First-principles data

crystal & space group & system & functional & remark & result \\
\hline
NbRh2Al3 & P4/mmm & (001) plane strained biaxially by -2% & GGA-PBEsol & - & volume 14.0 A^3/atom \\
FrPtH & Cmcm & - & r2SCAN meta-GGA & - & average electron effective mass 0.42 m0 \\
Be4CdS5 & I-4m2 & - & TASK & doubtful & harmonic mean of the directional hole effective masses 0.681 m0 \\
Be2CuGaS4 & I-42m & - & r2SCAN meta-GGA & - & average electron effective mass 0.51 m0 \\